Simulation summary

| Compound | Space group | Case | Functional | Electron work function [eV] |
|---|---|---|---|---|
| (110) tetragonal Sc5Bi4Te surface | I4/m | outermost layer ScTe, subsurface ScBi | r2SCAN+rVV10 | 3.3 |
| (101) tetragonal YRh2B2C surface | I4/mmm | outermost layer Y, subsurface Rh | DFT-r2SCAN | 3.2 |
| (100) cubic Hf6Rh7Al16 surface | Fm-3m | outermost layer 4 Al, subsurface Hf4Rh3 | DFT-r2SCAN | 4.1 |
| (101) tetragonal CaPd2P2 surface | I4/mmm | outermost layer Ca, subsurface Pd | DFT-r2SCAN | 1.9 |